Simulation summary

We ran HSE on a vanadium-for-molybdenum substitution paired with an adjacent hydrogen adatom in free-standing 2H-phase monolayer MoS₂ and found that its most stable charge state for E_F at midgap is 0.00 e, its upper end of the range of stable charges is 0.00 e and its smallest stable q (signed) is -1 e.
When Cr substitutional at the Pt site of freestanding single-layer 1T-PtSe₂ is calculated with HSE, the most stable charge state for E_F at midgap is -1 e, the upper end of the range of stable charges is 0.00 e and the smallest stable q (signed) is -1 e.
When O on Te's site in free-standing monolayer 2H-MoTe2 is calculated with HSE, the most stable charge state for E_F at midgap is 0.00 e, the upper end of the range of stable charges is 0.00 e and the smallest stable q (signed) is -1 e.
When CH_S in free-standing monolayer 1T-HfS₂ is calculated with rev-vdW-DF2, the most stable charge state for E_F at midgap is -1 e.
We ran r²SCAN+rVV10 on Ru adsorbed on free-standing single-layer 2H-MoSe₂ and found that its most stable charge state for E_F at midgap is 0.00 e.
We ran rev-vdW-DF2 on Si-substitutional In in freestanding ML MoSi₂N₄ and found that its most stable charge state for E_F at midgap is -1 e.
We ran HSE on Bi on S's site in free-standing monolayer 2H-WS2 (remark: a charge is only barely stable) and found that its most stable charge state for E_F at midgap is -1 e, its upper end of the range of stable charges is 1 e and its smallest stable q (signed) is -1 e.
When the Au adatom adsorbed above the outer Se atomic plane of free-standing monolayer Janus 2H-WSSe is calculated with HSE, the most stable charge state for E_F at midgap is 0.00 e, the upper end of the range of stable charges is 1 e and the smallest stable q (signed) is -1 e.
When Se-substitutional Cl in freestanding ML GaSe is calculated with HSE, the most stable charge state for E_F at midgap is 1 e, the upper end of the range of stable charges is 1 e and the smallest stable q (signed) is -1 e.
We ran HSE on Co substitutional at the Pt site of freestanding single-layer 1T-PtS₂ and found that its most stable charge state for E_F at midgap is -1 e, its upper end of the range of stable charges is 0.00 e and its smallest stable q (signed) is -1 e.
We ran HSE on interstitial Se inside the layer in free-standing monolayer WSe2 (2H) under 2% biaxial compression and found that its most stable charge state for E_F at midgap is 0.00 e, its upper end of the range of stable charges is 1 e and its smallest stable q (signed) is -1 e.
When Se-substitutional Au in freestanding ML InSe is calculated with r²SCAN+rVV10, the most stable charge state for E_F at midgap is 1 e.
We ran r²SCAN+rVV10 on S adatom on a freestanding h-BN monolayer and found that its most stable charge state for E_F at midgap is 0.00 e.
When a vacancy of As beside a vacancy of As in free-standing monolayer arsenene (buckled honeycomb) is calculated with r²SCAN+rVV10, the most stable charge state for E_F at midgap is 0.00 e.
We ran dielectric-dependent range-separated hybrid r²SCAN on NH on P's site in free-standing monolayer phosphorene and found that its most stable charge state for E_F at midgap is 0.00 e, its upper end of the range of stable charges is 1 e and its smallest stable q (signed) is -1 e.
We ran HSE on H on Se's site in free-standing monolayer 1T-HfSe2 and found that its most stable charge state for E_F at midgap is 1 e, its upper end of the range of stable charges is 1 e and its smallest stable q (signed) is 0.00 e.